Task: estimate the rev-vdW-DF2 result for subsurface nitrogen occupying an interstitial position in Al-terminated RuAl(100) (9.8 N/nm² adlayer (7 per cell), weakest-bound atom placed in its most stable position 2.15 to 4.3 Å beneath the surface, all others adsorbed).
Answer: Δz of N from the topmost clean-surface atoms (positive outward) -2.67 Å, minimum N–Al interatomic distance 1.82 Å, minimum N–Ru interatomic distance 2.15 Å, distance from N to its nearest N neighbor in the adlayer 4.34 Å and Bader charge on N -1.69 e

Q: What does rev-vdW-DF2 give for Mo(111) with one Mo atom 2.5 Å below the surface replaced by N (relaxed N position: off-site) (remark: metastable, as a structure with a displaced host atom lies lower)?
A: The Δz of N from the topmost clean-surface atoms (positive outward) is -1.68 Å, the N displacement from the ideal lattice site is 1.44 Å, the minimum N–Mo interatomic distance is 1.95 Å, the Bader charge on N is -1.32 e and the maximum host-atom displacement Δr_max is 0.42 Å.

Q: What does rev-vdW-DF2 give for an adatom of nitrogen on the Al3Ta(110) surface terminated by aluminum atoms (N areal density 1.4 nm⁻², minimum-energy site)?
A: The Δz of N from the topmost clean-surface atoms (positive outward) is 0.56 Å, the minimum N–Al interatomic distance is 1.84 Å, the minimum N–Ta interatomic distance is 2.04 Å and the Bader charge on N is -1.92 e.

Q: What does rev-vdW-DF2 give for atomic N on the Al-terminated θ-CuAl2(001) surface (the most weakly bound atom of an adsorbed layer of 5.5 N atoms/nm² (4 per cell), with the others left on the surface, most stable site)?
A: The Δz of N from the topmost clean-surface atoms (positive outward) is 1.05 Å, the minimum N–Al interatomic distance is 1.85 Å, the distance from N to its nearest N neighbor in the adlayer is 3.50 Å and the Bader charge on N is -2.23 e.

Q: What does rev-vdW-DF2 give for N in place of one Si atom in the top plane of the Si-terminated C49-TiSi2(021) surface (axes a < c < b, N relaxes off the site) (remark: the real surface would probably be partly covered by its own adatoms)?
A: The Δz of N from the topmost clean-surface atoms (positive outward) is -0.98 Å, the N displacement from the ideal lattice site is 2.04 Å, the minimum N–Si interatomic distance is 1.87 Å, the minimum N–Ti interatomic distance is 1.95 Å, the Bader charge on N is -1.89 e and the maximum host-atom displacement Δr_max is 0.33 Å.

Q: What does rev-vdW-DF2 give for an interstitial nitrogen impurity just beneath the (0001) face of ruthenium (5.2 N/nm² adlayer (3 per cell), weakest-bound atom placed in its most stable position 2.15 to 4.3 Å beneath the surface, all others adsorbed)?
A: The Δz of N from the topmost clean-surface atoms (positive outward) is -3.04 Å, the minimum N–Ru interatomic distance is 1.99 Å, the distance from N to its nearest N neighbor in the adlayer is 4.47 Å and the Bader charge on N is -1.03 e.

Q: What does rev-vdW-DF2 give for an interstitial nitrogen impurity just beneath the (100) face of copper (1.7 N nm⁻², minimum-energy site for 2.15 Å ≤ depth ≤ 4.3 Å)?
A: The Δz of N from the topmost clean-surface atoms (positive outward) is -3.48 Å, the minimum N–Cu interatomic distance is 1.92 Å and the Bader charge on N is -1.12 e.

Q: What does rev-vdW-DF2 give for N in place of one Ir atom in the top plane of the Ir(111) surface (N relaxes off the site) (remark: metastable, as the impurity lies lower away from the site)?
A: The Δz of N from the topmost clean-surface atoms (positive outward) is 1.20 Å, the N displacement from the ideal lattice site is 2.22 Å, the minimum N–Ir interatomic distance is 1.85 Å, the Bader charge on N is -0.59 e and the maximum host-atom displacement Δr_max is 0.13 Å.

Task: estimate the rev-vdW-DF2 result for the transition state for diffusion of N into the Si-terminated tetragonal MoSi2(112) surface (the most weakly bound atom of an adsorbed layer of 4.8 N atoms/nm² (4 per cell), with the others left on the surface, between its most stable site up to 2.15 Å deep and that 2.15 to 4.3 Å deep).
Answer: Δz of N from the topmost clean-surface atoms (positive outward) -2.89 Å, minimum N–Si interatomic distance 1.80 Å, minimum N–Mo interatomic distance 2.00 Å, distance from N to its nearest N neighbor in the adlayer 4.30 Å and Bader charge on N -2.05 e

Task: estimate the rev-vdW-DF2 result for subsurface interstitial N under the Ni/Si-terminated NiSi(111) surface (axes b < a < c, the most weakly bound atom of an adsorbed layer of 5.2 N atoms/nm² (4 per cell), with the others left on the surface, most stable site up to 2.15 Å deep) (remark: the layer reconstructs the surface, and other reconstructions may be lower).
Answer: Δz of N from the topmost clean-surface atoms (positive outward) -1.37 Å, minimum N–Si interatomic distance 1.74 Å, minimum N–Ni interatomic distance 1.89 Å, distance from N to its nearest N neighbor in the adlayer 2.93 Å and Bader charge on N -2.08 e

Task: estimate the rev-vdW-DF2 result for an interstitial nitrogen impurity just beneath the (111) face of rhodium (3 N adatoms per cell (5.3 nm⁻²), the most weakly bound one moved to its preferred subsurface site no deeper than 2.15 Å while the rest remain adsorbed).
Answer: Δz of N from the topmost clean-surface atoms (positive outward) -1.14 Å, minimum N–Rh interatomic distance 1.83 Å, distance from N to its nearest N neighbor in the adlayer 3.88 Å and Bader charge on N -0.69 e

Q: What does rev-vdW-DF2 give for N in place of one Si atom 1.5 Å below the Si-terminated IrSi(011) surface (axes b < a < c, N relaxes off the site)?
A: The Δz of N from the topmost clean-surface atoms (positive outward) is 0.38 Å, the N displacement from the ideal lattice site is 2.01 Å, the minimum N–Si interatomic distance is 1.73 Å, the minimum N–Ir interatomic distance is 2.01 Å, the Bader charge on N is -1.26 e and the maximum host-atom displacement Δr_max is 1.18 Å.